Computed values

Formula; Symmetry; Functional; E_f [eV per atom]
Co7Mn; P-6m2, no. 187; MACE-MPA-0 (machine-learned potential); 0.0